crystal	symmetry	case	method	closest manganese–nitrogen distance, charge state -1 [Å]	manganese displacement from the lattice site in the -1 charge state [Å]
monoclinic YAl3N4	#8	manganese dopant on an aluminum site, atomically ordered alloy, substitution at the 2a Wyckoff site, 4 neighbouring N atoms, average site–N distance 1.95 Å	hybrid DFT (HSE06)	2.05	0.03